First-principles data

formula; case; theory; remark; ¹⁷O quadrupole coupling C_Q (eQV_zz/h) [MHz]
low-density non-crystalline InGaZnO₄ (mass density 5.24 g/cm³); O atom (bonded to 2 In and 1 Zn at 1.92 to 2.13 Å), quenched sample no. 4, free of defects; HSE06 on r²SCAN geometries; "such values missed their lab check; a learned potential made the glass"; 6.41